{"formula": "Si4GeC3", "sg": "P-43m", "xc": "PBE", "Voigt–Reuss–Hill shear modulus [GPa]": 106.6, "E_Hill [GPa]": 259.5, "SiGe–SiC mixing energy (F-43m endmembers as reference) [meV/atom]": 408.1, "Voigt-Reuss-Hill Poisson ratio ν_VRH": 0.218, "calculated Vickers hardness (empirical relation) [GPa]": 16.09, "polycrystalline longitudinal sound velocity [km/s]": 9.128}
{"formula": "KLaZrSnO6", "sg": "I4/mmm", "xc": "SevenNet-0 (machine-learned potential)", "E_form [eV atom⁻¹]": -2.68}
{"formula": "TiGe2O6", "sg": "C2", "xc": "PBEsol+U", "GeO2–TiO2 mixing energy (P3121 endmembers as reference) [meV/atom]": -5.304}
{"formula": "CdP4", "sg": "P2_1/c", "case": "(010) face, film thickness 10.2 Å", "xc": "r2SCAN", "remark": "doubtful: the cells may differ in a second way, such as a distortion that only some of them made, so their differences needn't come from the stated change", "valence band maximum below the vacuum level [eV]": 4.78}
{"formula": "ordered Sn0.5Si0.5O2", "sg": "C2", "xc": "SevenNet-0 (machine-learned potential)", "K0 [GPa]": 31}
{"formula": "tetragonal AgInSe2", "case": "neutral In vacancy, vs. pure elements, 32 atoms/cell", "xc": "r2SCAN+D3(BJ)", "remark": "doubtful: it includes the strain energy of another functional's geometry", "ΔEf [eV]": 4.17}
{"formula": "ordered Mg0.375Zn0.625S", "sg": "Pm", "xc": "PET-OMAD-S+D3(BJ) (machine-learned potential)", "volume per atom [Å3/atom]": 19.8}
{"formula": "Mn", "sg": "Fm-3m", "case": "(001) face, film thickness 7.0 Å", "xc": "PBE", "remark": "doubtful", "electronic density of states near the Fermi level (within about 0.2 eV) [states/eV per atom]": 1.918}
{"formula": "Nb3CN2", "sg": "P-6m2", "case": "(11-20) face, film thickness 9.0 Å", "xc": "PBE", "electronic density of states near the Fermi level (within about 0.2 eV) [states/eV per atom]": 0.519}
{"formula": "Li2Zn", "sg": "R3m", "case": "(11-20) face, film thickness 7.1 Å", "xc": "PBE", "WF [eV]": 3.03}
{"formula": "B1 ZrN", "case": "(001) face, film thickness 13.7 Å", "xc": "PBE", "WF [eV]": 2.31, "observed": "ZrN (Fm-3m): work function 3.9 eV"}
{"formula": "Sb2WO6", "sg": "P-1", "case": "Cl-for-O substitution (site 12 of 12), site fraction 1/24", "xc": "PBEsol", "remark": "doubtful", "total magnetic moment per cell [Bohr magnetons]": 0.107, "maximum site-projected spin moment [Bohr magnetons]": 0.027}